Formula  Space group  Method  Remark  Result
Dy2InSe  P6_3/mmc  HSE  4f levels left out  calculated band gap 0.00 eV
Ag16Al7AsB8O32  I-4  HSE  -  heat of formation -1.64 eV/atom